Calculated properties

When Cs2MgCrH6 (space group P-3m1) is calculated with HSE06, the lattice constant a is 6.372 Å, the lattice constant c is 5.028 Å, the density is 3.270 g/cm³, the mean distance to the nearest neighbour is 2.094 Å and the mean distance from Cs to its 18 nearest neighbours is 3.497 Å. When a neutral tin antisite on the palladium site (Sn(Pd)) in SnCuPd (space group I4/mmm) (30 atoms/cell) is calculated with r²SCAN, the mean outward shift of the defect site's first shell of neighbours is 0.140 Å and the largest shift of a host atom is 0.213 Å. When a neutral missing hydrogen atom (v(H)) in MnCaAsH (space group P4/nmm) (32 atoms/cell) is calculated with LDA, the density of states within about 0.4 eV of the Fermi level is 0.619 states/eV per atom, the spin polarisation near the Fermi level is -17.91 %, the net spin moment of the cell is 29.85 μB and the largest spin moment on one atom is 3.891 μB. When Zn2Ba2Se3S (space group Pm) is calculated with HSE06, the energy of mixing from BaZnSe2 and BaZnS2 in the P42/m structure is 0.652 meV/atom. We ran MACE-MPA-0 (machine-learned potential) on the Mn2Ge(10-10) surface (space group P-62m) (22.3 Å slab) and found that its surface energy is 1.60 J/m². When the Cu4Pt3(11-20) surface (space group R3m) (4.0 Å slab) is calculated with HISS, the computed band gap is 0.00 eV. When Be3HgS4 (space group P-43m) is calculated with SCAN0, the volume is 16.7 Å³ per atom. When the CuBSSe(010) surface (space group Cc) (7.2 Å slab) is calculated with HSE06, the computed band gap is 2.22 eV. We ran r²SCAN on the Al4Ta2Zr(101) surface (space group I4/mmm) (8.4 Å slab) and found that its work function is 4.51 eV. When AuIn3 (space group Fm-3m) is calculated with HSE06 (remark: doubtful: it includes the strain energy of another functional's geometry), the energy of formation is 0.05 eV per atom. We ran HSE06 on the La2OSe2(110) surface (space group Cmc21) (8.0 Å slab) and found that its ionization potential is 5.55 eV. When a zinc dopant on a lithium site (Zn(Li)) in HgLiCsSe2 (space group I-4m2) (substituted fraction x = 1/5) is calculated with r²SCAN, the substitution energy is 2.15 eV. When the Al3Ga2As3Sb2(100) surface (space group Imm2) (4.1 Å slab) is calculated with r²SCAN, the computed smallest direct gap is 1.276 eV. When a neutral Ga-on-Al antisite in BaGaAlS4 (space group P4/nbm) (28-atom cell) is calculated with PBEsol, the computed widest gap near the Fermi level is 2.471 eV and the computed gap between filled and empty levels is 2.471 eV. We ran r²SCAN on an antimony dopant on a selenium site (Sb(Se)) in InCu2SeS2 (space group Cc) (substituted fraction x = 1/6) and found that its lattice constant a is 6.808 Å, its lattice constant b is 11.73 Å, its lattice constant c is 6.775 Å, its mean distance from the doped site to its 4 nearest neighbours is 2.611 Å and its change in volume per atom is 1.063 %. When the Ni3Si4(010) surface (space group C2/m) (7.2 Å slab) is calculated with HSE06, the work function is 5.10 eV. When a gallium dopant on a silicon site (Ga(Si)) in Pd3Ca2Si (space group R-3m) (substituted fraction x = 1/4) is calculated with r²SCAN, the substitution energy is 0.03 eV. When the ScLa4Mg3(110) surface (space group P4/mmm) (11.0 Å slab) is calculated with PBEsol (remark: doubtful: the cells may differ in a second way, such as a distortion that only some of them made, so their differences needn't come from the stated change), the work function is 3.02 eV. When the Cu8Au(110) surface (space group I4/mmm) (10.9 Å slab) is calculated with r²SCAN, the computed band gap is 0.00 eV. When the tetragonal Heusler CoRh2Sb(100) surface (5.9 Å slab) is calculated with r²SCAN, the density of states within about 0.2 eV of the Fermi level is 0.835 states/eV per atom, the spin polarisation near the Fermi level is -15.02 % and the largest spin moment on one atom is 2.130 μB. We ran PBEsol on Ni9GeSb2 (space group P4/mmm) and found that its elastic constant C33 is 289.0 GPa, its elastic constant C44 is 90.51 GPa and its Poisson's ratio (Hill average) is 0.322. When an indium dopant on an aluminum site (In(Al)) in AlGa4AsSb4 (space group R3m) (substituted fraction x = 1/4) is calculated with PBEsol, the substitution energy is 0.25 eV. When Hg2Ag4SiGeS8 (space group Pm) is calculated with MS0, the mean electron mass is 0.16 electron masses. When the (100) surface of Be2Y2SiO7 (space group P-421m) (10.9 Å film) is calculated with HSE06, the electron affinity is 1.25 eV. When NbCrSrBaO6 (space group F-43m) is calculated with PBEsol+DMFT (remark: not the ground state), the largest lasting moment of a d shell in the paramagnet is 2.891 μB and the largest instantaneous moment of a d shell is 3.047 μB. When an aluminum dopant on a tantalum site (Al(Ta)) in perovskite TaKO3 (substituted fraction x = 1/8) is calculated with GAM, the substitution energy is 5.25 eV. When a 2D form of AsSe2 (space group C2/m) (2-layer) is calculated with HISS+SOC (remark: doubtful), the ionization potential is 5.37 eV. We ran rMS-RPBEl on AlW2Ti2C3 (space group P63mc) and found that its density of states within about 0.4 eV of the Fermi level is 0.282 states/eV per atom. When a neutral Ti vacancy (site 3 of 4) in Ti7CN6 (space group C2/m) (42-atom cell, from the pure elements) is calculated with r²SCAN, the defect formation energy is 3.09 eV. When the (100) surface of Mn5ZnGa2 (space group I4/mmm) (9.4 Å film) is calculated with HSE06 (remark: doubtful: it includes the strain energy of another functional's geometry), the surface energy is 1.02 J/m². When a silicon dopant on a gallium site (Si(Ga)) in SnGaMg5 (space group P4/mmm) (substituted fraction x = 1/8) is calculated with PBEsol, the substitution energy is 0.19 eV. When Ta2Zr3HfN6 (space group Cm) is calculated with r²SCAN, the lattice constant a is 12.24 Å, the lattice constant b is 3.094 Å and the lattice constant c is 7.698 Å.